Calculated properties

- P (space group R-3m), at 6 GPa: HSE06+D3 unit-cell parameter a 7.271 angstrom, unit cell dimension c 9.864 angstrom, ρ 2.733 g/cm³, mean distance to the closest neighbouring atom 2.174 angstrom, shortest P–neighbor distance in the first coordination shell 2.174 angstrom, maximum first-shell bond length around phosphorus 2.175 angstrom [lab value: P (cubic) at ambient pressure: density = 1.83 g/cm³]
- orthorhombic Al4 As1 Ga1 Sb4 (space group Imm2), at 1 GPa: r2SCAN unit-cell parameter a 4.281 angstrom, b 21.39 angstrom, unit cell dimension c 6.028 angstrom, ρ 4.449 g/cm³, mean distance to the closest neighbouring atom 2.576 angstrom, shortest Al–neighbor distance in the first coordination shell 2.459 angstrom
- ZnS (space group P3m1): r2SCAN unit-cell parameter a 3.809 angstrom, unit cell dimension c 31.12 angstrom, ρ 4.138 g/cm³, mean distance to the closest neighbouring atom 2.333 angstrom, shortest S–neighbor distance in the first coordination shell 2.332 angstrom, maximum first-shell bond length around sulfur 2.338 angstrom [lab value: ZnS (wurtzite, P63mc): density = 4 g/cm³ (specific gravity)]
- C4H12F4O2Se2Sn2 (space group P-1): HSE06+D3 unit-cell parameter a 5.848 angstrom, b 7.631 angstrom, unit cell dimension c 7.940 angstrom, ρ 2.933 g/cm³, mean distance to the closest neighbouring atom 1.409 angstrom, shortest O–neighbor distance in the first coordination shell 1.712 angstrom
- tetragonal Co1 Ir9 Ru2 (space group P4/mmm), at 3 GPa: r2SCAN unit-cell parameter a 3.813 angstrom, unit cell dimension c 11.42 angstrom, ρ 19.92 g/cm³, mean distance to the closest neighbouring atom 2.681 angstrom, shortest Co–neighbor distance in the first coordination shell 2.680 angstrom, maximum first-shell bond length around cobalt 2.696 angstrom
- ScPtPd2 (space group P4/mmm): r2SCAN unit-cell parameter a 3.984 angstrom, unit cell dimension c 3.959 angstrom, ρ 11.97 g/cm³, mean distance to the closest neighbouring atom 2.808 angstrom
- orthorhombic Ag2 Si1 Te3 (space group Imm2), +1.5% uniaxial strain along [100]: r2SCAN unit-cell parameter a 4.432 angstrom, b 13.08 angstrom, unit cell dimension c 6.335 angstrom, ρ 5.669 g/cm³, mean distance to the closest neighbouring atom 2.614 angstrom, shortest Te–neighbor distance in the first coordination shell 2.498 angstrom
- cubic C1 Hf1 Ru3 (space group Pm-3m): r2SCAN unit-cell parameter a 4.059 angstrom, ρ 12.26 g/cm³, mean distance to the closest neighbouring atom 2.198 angstrom, shortest Hf–neighbor distance in the first coordination shell 2.870 angstrom, maximum first-shell bond length around hafnium 2.870 angstrom
- tetragonal F1 O4 Rb3 (space group I4/mmm): r2SCAN unit-cell parameter a 4.056 angstrom, unit cell dimension c 19.69 angstrom, ρ 3.481 g/cm³, mean distance to the closest neighbouring atom 2.043 angstrom
- rhombohedral Pb4 S2 Se3 Sn1 (space group R-3m), +2% biaxial strain in the (0001) plane: r2SCAN unit-cell parameter a 4.375 angstrom, unit cell dimension c 51.45 angstrom, ρ 7.293 g/cm³, mean distance to the closest neighbouring atom 3.032 angstrom, shortest Pb–neighbor distance in the first coordination shell 3.018 angstrom, maximum first-shell bond length around lead 3.099 angstrom
- tetragonal Mo4 V3 (space group I4/mmm): r2SCAN unit-cell parameter a 3.077 angstrom, unit cell dimension c 21.51 angstrom, ρ 8.751 g/cm³, mean distance to the closest neighbouring atom 2.658 angstrom
- orthorhombic Li5 Mn1 Pt6 (space group Immm), spins ferromagnetic: PBEsol unit-cell parameter a 3.875 angstrom, b 7.305 angstrom, unit cell dimension c 11.39 angstrom, ρ 12.98 g/cm³, mean distance to the closest neighbouring atom 2.609 angstrom